* gas-phase reaction SbH → Sb + H: a collision-limit estimate on ωB97M(2)//PBE0-D3(BJ) (remark: not checked against measurements) log10 of the upper-bound first-order rate constant (s⁻¹) in the high-pressure limit at 200 °C -11.8, log10 of the upper-bound first-order rate constant (s⁻¹) in the high-pressure limit at 300 °C -7.2, log10 of the upper-bound first-order rate constant (s⁻¹) in the high-pressure limit at 400 °C -3.9
* gas-phase reaction Sr(tfac)2 → Sr(tfac) + tfac, tfac: trifluoroacetylacetonato: a collision-limit estimate on r²SCAN-D4//PBE0-D3(BJ) (remark: not checked against measurements) log10 of the upper-bound first-order rate constant (s⁻¹) in the high-pressure limit at 200 °C -35.2, log10 of the upper-bound first-order rate constant (s⁻¹) in the high-pressure limit at 300 °C -25.4, log10 of the upper-bound first-order rate constant (s⁻¹) in the high-pressure limit at 400 °C -18.6
* gas-phase reaction Ta(vinyl)Cl4 → TaCl4 + vinyl: a collision-limit estimate on PBE0-D3(BJ) (remark: not checked against measurements) log10 of the upper-bound first-order rate constant (s⁻¹) in the high-pressure limit at 200 °C -9.4, log10 of the upper-bound first-order rate constant (s⁻¹) in the high-pressure limit at 300 °C -4.5, log10 of the upper-bound first-order rate constant (s⁻¹) in the high-pressure limit at 400 °C -1.1
* the gas-phase reaction [ZnCl(OEt)]2 → 2 ZnCl(OEt): a collision-limit estimate on PBE0-D3(BJ) (remark: not checked against measurements) log10 of the upper-bound first-order rate constant (s⁻¹) in the high-pressure limit at 200 °C -0.6, log10 of the upper-bound first-order rate constant (s⁻¹) in the high-pressure limit at 300 °C 2.9, log10 of the upper-bound first-order rate constant (s⁻¹) in the high-pressure limit at 400 °C 5.4